Simulation summary

formula, space group, case, experiment, theory, remark, surface energy σ [J/m²]
AlCuAg(100) surface, "Imm2, orthorhombic", 4.5 Å thin film, -, LDA, doubtful: it includes the strain energy of another functional's geometry, 1.6
GeSiO₄(001) surface, "P4̄2₁m, tetragonal", 5.6 Å thin film, -, LDA, doubtful: it includes the strain energy of another functional's geometry, 1.7
gallium phosphide (GaP), "R3̄m, rhombohedral", "(112̄0) slab, 3.9 Å thin film", "GaP (F-43m): surface energy = 2 J/m² (single crystal, (111) face, indentation bend fracture)", PBE+D3(BJ), -, 0.9
CuBiSeO(100) surface, "P4/nmm, tetragonal", 5.8 Å thin film, -, SevenNet-0 (machine-learned potential), -, 0.4
TaHfC₂(112̄0) surface, "R3̄m, rhombohedral", 7.9 Å thin film, -, GGA-PBE, doubtful: it includes the strain energy of another functional's geometry, 3.6
rutile titanium dioxide(110) surface, -, 6.4 Å thin film, "TiO2 (rutile, P42/mnm): mean surface energy = 2.2 J/m² (calorimetry)", LDA, -, 0.6
chromium (Cr), "Im3̄m, cubic", "(110) slab, 10.0 Å thin film", "Cr (bcc, Im-3m): mean surface energy = 2.2 J/m²", MACE-MPA-0 (machine-learned potential), -, 3.1
IrInBi, F-43m, "(110) surface, 6.8 Å film", -, GGA-PBEsol, doubtful: it includes the strain energy of another functional's geometry, 0.9